Simulation summary

The (100) face of GaIn2Te3 (space group I4/mmm) (8.6 Å thick) was studied in SCAN+rVV10, where its work function equals 4.76 eV.

Within HSE06, the (111) face of Ca8Rh (space group Fm-3m) (12.7 Å thick) is found to have a work function of 2.82 eV.

Within MS0, the (100) face of HfNb2Si2 (space group P4/mbm) (10.2 Å thick) is found to have a work function of 4.05 eV.

The (11-20) face of C4Ti2VW (space group R3m) (7.5 Å thick) was studied in HSE12s, where its work function equals 4.09 eV.

Within BLYP, a film with its surfaces parallel to the (101) planes of As2BaRu2 (roughly 8 angstroms thick, using the ordered phase's crystallographic axes, outermost arsenic atoms replaced by phosphorus) is found to have a work function of 3.70 eV.

A (010) film of Ir2MnTe6 (about 8 Å thick (on the ordered crystal's own axes), with Ru for the outermost Ir) was studied in r²SCAN, where its work function equals 4.76 eV.

Within r²SCAN, the (010) face of Ca2IrLa (space group Pnma) (14.4 Å thick) is found to have a work function of 2.63 eV.

The (110) face of FeNZr3 (space group Cmcm) (12.5 Å thick) was studied in r²SCAN, where its work function equals 3.02 eV.

The (11-20) face of AlBi2Ga (space group R3m) (6.7 Å thick) was studied in r²SCAN, where its work function equals 4.44 eV.

The (110) face of MgSc4Zr (space group P4/mmm) (11.3 Å thick) was studied in HSE06, where its work function equals 2.98 eV.

A film with its surfaces parallel to the (100) planes of Al2Ba3GeSi (roughly 11 angstroms thick, using the ordered phase's crystallographic axes, outermost aluminum atoms replaced by magnesium) was studied in HSE06, where its work function equals 2.97 eV.

The (100) face of PtTa5 (space group Cmmm) (10.0 Å thick) was studied in r²SCAN, where its work function equals 3.91 eV.